crystal  space group  case  theory  remark  result
As  P-3m1  (0001) surface  r2SCAN+rVV10  -  γ_surf 0.1 J m-2
Sr3Au2O4  No. 164  -  DFT (r2SCAN)  -  formation energy from the elements -2.0 eV per atom
Cr2N  No. 162  -  DFT (r2SCAN)  -  maximum local magnetic moment 1.99 μ_B; magnetisation μ0M 0.00 T; absolute DOS spin polarization at EF 0.00 %; lowest energy among non-FM spin configurations, referenced to FM -217 meV per magnetic atom
TiNb5Mn9Sn5  No. 82  -  DFT (r2SCAN)  -  K0 113 GPa
MgFeGa  No. 57  -  DFT (r2SCAN)  -  maximum local magnetic moment 2.56 μ_B; magnetisation μ0M 0.00 T; absolute DOS spin polarization at EF 0.00 %; lowest energy among non-FM spin configurations, referenced to FM -59.1 meV per magnetic atom
Co2Zn2Al  No. 139  -  r2SCAN+rVV10  -  calculated density 7.71 g/cm3; energy above the convex hull of competing phases 76 meV/atom; cohesive energy 3.60 eV per atom; electronic DOS g(EF) 0.31 per eV per atom
Ba2GeO3  No. 14  -  DFT (r2SCAN)  -  formation energy from the elements -2.5 eV per atom
CrSi3  No. 180  -  DFT (r2SCAN)  -  total magnetic moment per atom 0.0 μB/atom
Mn3O2(OH)2  No. 199  -  r2SCAN+U  -  shear modulus G 20 GPa; Young's modulus 55 GPa
Cu3MnO4  P-43m  -  r2SCAN+U  -  formation energy from the elements -0.9 eV per atom
FeScAlCrTe6  No. 11  -  r2SCAN+rVV10  -  calculated density 5.19 g/cm3; energy above the convex hull of competing phases 36 meV/atom; cohesive energy 3.76 eV per atom
Y2IrSe5  No. 8  no spin  r2SCAN+rVV10  -  atomic volume 25 Å³ per atom
SrMnGa2O6  Pnma  -  r2SCAN+U  the magnetic order is undecided  maximum local magnetic moment 2.66 μ_B; magnetisation μ0M 0.27 T; lowest energy among non-FM spin configurations, referenced to FM 0.0 meV per magnetic atom
Cu8Os4Ta3NbO24  R-3  -  r2SCAN+U  -  total magnetic moment per atom 0.0 μB/atom
CrS  No. 63  -  DFT (r2SCAN)  the magnetic order is undecided  total magnetic moment per atom 0.0 μB/atom
La12Cu5Si3BSe12S16  No. 1  -  hybrid DFT (HSE06)  -  computed VBM–CBM gap 2.4 eV
Mg2Bi  P-3m1  -  DFT (r2SCAN)  -  calculated density 4.49 g/cm3; cohesive energy 2.06 eV per atom; electronic DOS g(EF) 0.015 per eV per atom
Mn2Ni3Ga  No. 164  -  DFT (r2SCAN)  -  atomic volume 12 Å³ per atom
Ca5Zr3Ge7TeO28  Pm  -  DFT (r2SCAN)  -  total magnetic moment per atom 0.0 μB/atom
Li2NiAlCrO5  R3m  -  r2SCAN+U  -  computed Eg (direct) 3.35 eV
V6InSn  No. 200  -  DFT-PBEsol  -  calculated density 7.60 g/cm3; energy above the convex hull of competing phases 74 meV/atom; electronic DOS g(EF) 2.13 per eV per atom
Na2V2(PO4)(SO4)F3  No. 84  -  r2SCAN+U  -  atomic volume 13 Å³ per atom
TlGeSe3  No. 14  -  DFT (r2SCAN)  -  computed Eg (direct) 1.46 eV
Zn2WO4  C2221  -  r2SCAN+U  -  K0 166 GPa
SO  No. 1  -  r2SCAN+rVV10  -  formation energy from the elements -0.8 eV per atom
BaSb2F12  No. 2  -  derived from diffusion Monte Carlo on cohesion (with LDA's fixed nodes) and from the RPA on formation and cohesion (on r2SCAN's orbitals)  -  RPA underestimate of E_coh 0.24 eV per atom
ZnNi2ZrO5  P21/c  -  r2SCAN+U  the magnetic order is undecided  magnetisation μ0M 0.24 T; lowest energy among non-FM spin configurations, referenced to FM -51 meV per magnetic atom
Nb2MoO6  No. 14  -  DFT (r2SCAN)  -  calculated density 6.06 g/cm3; energy above the convex hull of competing phases 53 meV/atom; cohesive energy 6.49 eV per atom
FeSiAsTe  P1  -  DFT (r2SCAN)  -  atomic volume 24 Å³ per atom
K5Ti6Te12  No. 12  (110) surface plane  r2SCAN+rVV10  perhaps lowered by a distortion  γ_surf 0.4 J m-2
NbF  C2/m  -  DFT (r2SCAN)  -  total magnetic moment per atom 0.0 μB/atom
TmPtScO5  No. 8  -  DFT (r2SCAN)  -  atomic volume 12 Å³ per atom